Calculated properties

According to transition-state theory on optB88-vdW//r²SCAN+rVV10, Mo(CO)6 adsorbed on a full inhibitor layer of trimethoxy(phenyl)silane (bound by SiPh(OMe)3 → SiC8H11O2* + CH3O*; 1.1 per nm²), less one molecule per cell, on clean TiN(100) (in-plane cell area 1.78 nm², pressure of the gas 10 Pa) (remark: not checked against measurements; its electronic state is in doubt; with estimated vibrations) has a log10 of the equilibrium fractional coverage by the intact molecule at 250 °C, ignoring reactions of 0.0.
According to transition-state theory on optB88-vdW//r²SCAN+rVV10, bis(ethylcyclopentadienyl)ruthenium adsorbed on a full inhibitor layer of chlorotrimethylsilane (bound by SiMe3Cl → SiC3H8Cl* + ½ H2; 2.5 per nm²), less one molecule per cell, on bare Ru(0001) (1.57 nm² cell) (remark: not checked against measurements; a better pose may have been missed; the inhibitors move aside, over an unknown barrier; with estimated vibrations) has an E_a(molecular desorption, 250 °C) in the Arrhenius rate law of 0.91 eV, a log10(k_des/s⁻¹) for molecular desorption at 150 °C of 7.7, a log10(k_des/s⁻¹) for molecular desorption at 250 °C of 9.8 and a log10(k_des/s⁻¹) for molecular desorption at 350 °C of 11.1.
According to transition-state theory on HSE06-D3(BJ)//r²SCAN+rVV10, HfCl4 adsorbed on a full inhibitor layer of octylphosphonic acid (bound by OctPO3H2 + OH* → PC8H17O3* + H* + H2O; 5.0 per nm²) on amorphous HfO₂ with 6.7×10¹⁴ OH/cm² (A = 1.19 nm² per cell) (remark: not checked against measurements; one patch of a glass that a learned potential made; the reference layer relaxed to a lower form; with estimated vibrations) has a log10(k_des/s⁻¹) for molecular desorption at 150 °C of 12.8.
At the transition-state theory on rev-vdW-DF2//r²SCAN+rVV10 level, hydridodimethylaluminium adsorbed on a full inhibitor layer of aniline (bound by aniline → C6H6N* + ½ H2; 5.4 per nm²), less one molecule per cell, on bare Cu(111) (1.48 nm² cell, gas at 10 Pa) (remark: not checked against measurements; with estimated vibrations) shows a log10 of the equilibrium fractional coverage by the intact molecule at 250 °C, ignoring reactions of -7.6.
At the HSE06-D3(BJ)//r²SCAN+rVV10 level, the reaction Si-H* + MoF6 → Si-F* + MoHF5 on β-Si₃N₄(0001) with 6.0 Si-H/nm² and 6.0 NH/nm² (A = 1.50 nm² per cell) (remark: not checked against measurements) shows a reaction energy to the adsorbed products, relative to the separated reactants of -0.97 eV, an overall reaction energy, separated reactants to separated products of -0.48 eV and a gaseous product desorption energy of 0.49 eV.
At the transition-state theory on r²SCAN+rVV10 level, the reaction [C2H5O]* + Ru(tmm)(CO)3 → [C2H5O]Ru(tmm)(CO)2* + CO (Ru(tmm)(CO)3 = tricarbonyl(trimethylenemethane)ruthenium) at a full inhibitor layer of ethanol (bound by EtOH → C2H5O* + ½ H2; 5.9 per nm²), less one molecule per cell, on bare molybdenum(110) (in-plane cell area 1.54 nm², pressure of the gas 10 Pa) (remark: not checked against measurements; a lower path may exist; from a constrained structure, not a true saddle; the reference layer relaxed to a lower form; the top may be a constrained point on the way into the layer; with estimated vibrations) shows an Arrhenius activation energy at 250 °C, relative to the adsorbed state of 0.92 eV, a log10 k_fwd (k_fwd in s⁻¹, adsorbed reactant) at 250 °C of 4.6 and a log10 of the reactive sticking coefficient at 250 °C of -9.6.
At the transition-state theory on ωB97M-V//r²SCAN+rVV10 level, the reaction Ru(acac)(CO)2* + H2 → RuH(CO)2* + Hacac on amorphous WO3 with 4.1 OH per nm² (a model of tungsten's native oxide), carrying the product of O-H* + Ru(acac)2(CO)2 → O-Ru(acac)(CO)2* + Hacac (in-plane cell area 1.46 nm², pressure of the gas 10 Pa) (remark: not checked against measurements; a lower path may exist; one patch of a glass that a learned potential made; the precursor's own reaction is doubtful) shows a base-10 logarithm of the per-site net rate in s⁻¹ at 150 °C, assuming no competing reactions of -13.6, a base-10 logarithm of the per-site net rate in s⁻¹ at 250 °C, assuming no competing reactions of -10.6, a base-10 logarithm of the per-site net rate in s⁻¹ at 350 °C, assuming no competing reactions of -8.5 and a base-10 logarithm of the per-site net rate in s⁻¹ at 450 °C, assuming no competing reactions of -7.1.
According to r²SCAN+rVV10, the reaction Ta(NtBu)(NMe2)3 → Ta(NtBu)(NMe2)2* + NMe2* (Ta(NtBu)(NMe2)3 = (tert-butylimido)tris(dimethylamido)tantalum) at a full inhibitor layer of aniline (bound by aniline → C6H6N* + ½ H2; 2.7 per nm²) on bare tungsten(110) (A = 1.48 nm² per cell) (remark: not checked against measurements; the inhibitors move aside, over an unknown barrier) has a TS energy relative to separated reactants of 0.43 eV, a transition-state energy relative to the adsorbed state of 1.45 eV, a TS energy on the inhibited surface relative to that on the uninhibited surface, each at its best site of 4.76 eV and a reaction energy to the adsorbed products, relative to the separated reactants of -0.49 eV.
According to RPBE//r²SCAN+rVV10, the reaction Ru(EtCp)(dmpd) → C14H19Ru* + H* (by C-H scission; Ru(EtCp)(dmpd) = (2,4-dimethylpentadienyl)(ethylcyclopentadienyl)ruthenium) on bare cobalt(0001) (A = 0.84 nm² per cell) (remark: r2SCAN+rVV10 missed its lab check on barriers; crowded by its periodic images; the saddle may be that of another motion) has a TS energy relative to separated reactants of 2.01 eV.
According to transition-state theory on ωB97M-V//r²SCAN+rVV10, the reaction O-H* + Ru(tmm)(CO)3 → O-Ru(CO)3(tmm·H)* (Ru(tmm)(CO)3 = tricarbonyl(trimethylenemethane)ruthenium) on α-cristobalite SiO₂(101) with 4.9 Q³ silanols per nm² (in-plane cell area 1.63 nm², pressure of the gas 10 Pa) (remark: r2SCAN+rVV10 missed its lab check on sticking probabilities; the saddle may be that of another motion) has an Arrhenius activation energy at 250 °C, relative to the adsorbed state of 1.27 eV, a log10 k_fwd (k_fwd in s⁻¹, adsorbed reactant) at 250 °C of -0.7, a lg(k_rev/s⁻¹), T = 250 °C of -0.9 and a log10 of the forward rate per site in s⁻¹ at 250 °C, ignoring the reverse reaction of -8.6.
According to optB88-vdW//r²SCAN+rVV10, the reaction MoO2Cl2 → MoO2Cl* + Cl* at a full inhibitor layer of aniline (bound by aniline + OH* → C6H6N* + H2O; 3.3 per nm²) on hydroxylated hexagonal La₂O₃(0001) (10.0 OH/nm²) (A = 1.20 nm² per cell) (remark: not checked against measurements; from a constrained structure, not a true saddle; the constraint may raise the top; the slab has a lower form; the surface has many forms, and lower ones may exist) has a TS energy relative to separated reactants of 0.12 eV, a transition-state energy relative to the adsorbed state of 1.00 eV and a TS energy on the inhibited surface relative to that on the uninhibited surface, each at its best site of 2.95 eV.
According to rev-vdW-DF2//r²SCAN+rVV10, the reaction O-H* + Zr(NMe2)4 → O-Zr(NMe2)3* + HNMe2 (Zr(NMe2)4 = tetrakis(dimethylamido)zirconium) on native-oxide model for ruthenium consisting of a disordered RuO₂ layer on Ru(0001) with 3.8 OH per square nanometre (A = 1.57 nm² per cell) (remark: r2SCAN+rVV10 missed its lab check on barriers; its electronic state is in doubt; one patch of a glass that a learned potential made) has a TS energy relative to separated reactants of -2.94 eV.